Computed values

We ran r2SCAN+rVV10 on the W_Mo defect in freestanding single-layer 2H-MoS2 at −2% biaxial strain (remark: not checked against measurements) and found that its E_form (neutral) relative to body-centered cubic W and Mo is 0.21 eV. When Se on S's site in free-standing monolayer GeS (puckered) is calculated with rev-vdW-DF2 (remark: not checked against measurements), the formation energy of the neutral defect relative to solid Se and α-S is 0.21 eV. When Mo-site Bi in free-standing 2H-MoSe2 single layer is calculated with rev-vdW-DF2 (remark: a lower bound, as the guest's own compounds aren't counted; not checked against measurements), the formation enthalpy of the neutral defect in the Mo-rich limit, with the Bi chemical potential set by solid Bi is 5.00 eV and the formation enthalpy of the neutral defect in the Se-rich limit, with the Bi chemical potential set by solid Bi is 3.15 eV. We ran HSE on substitutional defect P_Cl in an unsupported BiOCl sheet one monolayer thick (remark: the same atoms are lower as another defect; not checked against measurements) and found that its formation energy when neutral (from black P and Cl2 gas) is 4.42 eV. We ran HSE on Ta_W in freestanding 1L WS2 (2H phase, biaxial strain ε = +2%) (remark: not checked against measurements) and found that its E_form (neutral) relative to body-centered cubic Ta and W is -0.83 eV. When Sn on B's site beside O on N's site in free-standing monolayer h-BN is calculated with HSE (remark: depends on the cell's size; a lower bound, as the guest's own compounds aren't counted; not checked against measurements), the ΔHf of the neutral defect (B-rich, Sn from α-Sn, O from O2 gas) is -0.28 eV and the ΔHf of the neutral defect (N-rich, Sn from α-Sn, O from O2 gas) is -0.28 eV. When OH on Te's site in free-standing monolayer 2H-WTe2 is calculated with HSE (remark: the same atoms are lower as another defect; not checked against measurements), the formation energy when neutral (from O2 gas, H2 gas and solid Te) is -0.97 eV. We ran r2SCAN+rVV10 on N adatom on freestanding monolayer 1T-ZrSe2 (remark: the same atoms are lower as another defect; not checked against measurements) and found that its formation energy of the neutral defect relative to gas-phase N2 is 2.99 eV. When Nb on In's site in free-standing monolayer InSe is calculated with r2SCAN+rVV10 (remark: not checked against measurements), the E_f(q=0) relative to bcc Nb and solid In is 1.69 eV. When carbon on an outer N site in a free-standing WSi2N4 monolayer is calculated with r2SCAN+rVV10 (remark: depends on the cell's size; not checked against measurements), the formation energy when neutral (from graphite and N2 gas) is 3.36 eV. When Al_ad on free-standing puckered single-layer SnS is calculated with r2SCAN+rVV10 (remark: not checked against measurements), the ΔHf(q = 0) vs fcc Al is 1.92 eV. We ran rev-vdW-DF2 on an adatom of Pt on free-standing monolayer 1T-HfSe2 (remark: not checked against measurements) and found that its ΔHf(q = 0) vs fcc Pt is 1.19 eV. When an adsorbed gold atom on freestanding single-layer WSe2 (2H phase) under a biaxial tensile strain of 2% is calculated with r2SCAN+rVV10 (remark: not checked against measurements), the ΔHf(q = 0) vs fcc Au is 2.86 eV.